PET-OMat-S (machine-learned potential) predicts that an ultrathin sheet of HfSn3S4Se4 has a mixing energy relative to isostructural HfSSe and SnSSe sheets of 28.54 meV atom⁻¹.